RbTiSe2 (space group C2/c), (001) surface, 5.5 Å film by PBEsol -> surface energy 0.68 J m-2
BaYBi (space group I4/mmm) by PBEsol -> D(E) averaged from about 0.2 eV below to about 0.2 eV above EF 1.459 states/eV per atom
CoFeNi₃ (space group Cmcm), (001) facet, 5.2 Å film by PBEsol -> work function Φ 4.88 eV
Ga5Al3P5As3 (space group Pm), Si substituting for P (site 5 of 5), 1 in 10 by PBEsol -> substitution energy E_sub 1.23 eV
Cd₅S₃SeTe (space group Imm2) by MACE-MPA-0+D3(BJ) (machine-learned potential) (remark: without LO-TO splitting) -> highest-frequency Γ mode without LO–TO splitting 265 cm⁻¹
Se₆TaTiZr, Co-for-Ti substitution (Co_{Ti}) in a sheet, 1 in 4 by r2SCAN -> substitution energy E_sub 3.28 eV
In4Al5GaAs8Bi2 (space group C2) by PBEsol -> mean atomic volume 26.5 Å³/atom
Ga6PSb5 (space group Pmm2), neutral P interstitial, 24-atom cell, from the pure elements by r2SCAN -> defect formation energy 1.86 eV
CsZnAs (space group C2/m), (010) surface, 8.3 Å film by PBEsol -> ionization energy 2.47 eV
MoNbS₈Sn₂ (space group Pmm2), Sb-for-Sn substitution (Sb_{Sn}) (site 2 of 2), 1 in 4 by r²SCAN+SOC (remark: doubtful: it includes the strain energy of another functional's geometry) -> substitution energy E_sub 0.35 eV
CaSr₁₁ (space group P4/mmm), neutral Sr vacancy defect (Vac_{Sr}) (site 2 of 5), 24-atom cell by r2SCAN -> D(E) averaged from about 0.4 eV below to about 0.4 eV above EF 1.250 states/eV per atom
ordered Mg₀.₄Zn₀.₆S (space group C2) by r2SCAN -> mean atomic volume 20.8 Å³/atom
AlBaCuZn (space group R3m), Cd-for-Al substitution (Cd_{Al}), 1 in 8 by HSE06 -> D(E) averaged from about 0.4 eV below to about 0.4 eV above EF 0.438 states/eV per atom
Ca₂Ge₂P₂PdRh₃ (space group C2) by PBEsol -> mean atomic volume 16.7 Å³/atom
Hf2Mn3Ga (space group R-3m), Zr substituting for Hf, 1 in 8 by HSE12s -> D(E) averaged from about 0.4 eV below to about 0.4 eV above EF 0.523 states/eV per atom
Rh₉Si₂Sn₃Y₃ (space group P-62m), Sc-for-Y substitution (Sc_{Y}), 1 in 6 by r²SCAN+SOC -> D(E) averaged from about 0.4 eV below to about 0.4 eV above EF 0.278 states/eV per atom